First-principles data

Task: estimate the AM05+SOC result for BaNa2Mg [Fm-3m] (with the lattice vectors of BaCa2Mg).
Answer: electronic DOS in a window of about ±0.2 eV centered on the Fermi energy 0.981 states/eV per atom and Fermi velocity averaged over the Fermi surface 3.626 10⁵ m/s